With r2SCAN+rVV10, we obtain for the band of the Si-O stretch of OH bonded to Si (mixed with the motion of the slab's own bonds; the higher in wavenumber of 2 such; one mode per cell) at the reacting site after the step O-HfCl3* + H2O2 → O-HfCl2(OOH)* + HCl (earlier: HfCl4 binds at O-H and loses Cl as HCl) on OH-terminated α-cristobalite SiO2(101) with 4.9 single Si-OH groups per nm² (supercell cross-section 1.6 nm²) (remark: not checked against measurements; the product may have lower forms) an infrared intensity (per cell, field normal to the surface) of 7.5 km/mol.